Simulation summary

Mg2PtO4 [Cmmm] by evGW0@r²SCAN → calculated bandgap 4.54 eV
Ti3Ir2NiAl3 [P-62m], under biaxial strain of +1.5% in the (0001) plane by r2SCAN meta-GGA → mean atomic volume 15.0 Å^3/atom
ordered ZnS0.8Te0.2 [P3m1] by DFT (PBEsol) → minimum optical phonon frequency ω_min at the Γ point (imaginary modes negative) 22.53 cm⁻¹
ordered HgS0.25Te0.75 [Amm2] by DFT (PBEsol) (remark: metallic, and in good metals electrons carry most of the heat; the lattice part leaves out scattering by electrons, so may be too high) → minimum optical phonon frequency ω_min at the Γ point (imaginary modes negative) 13.36 cm⁻¹, mean κ_lat (T = 300 K) 0.560 W m⁻¹ K⁻¹, average lattice thermal conductivity of the isotopically pure crystal at 300 K 0.561 W m⁻¹ K⁻¹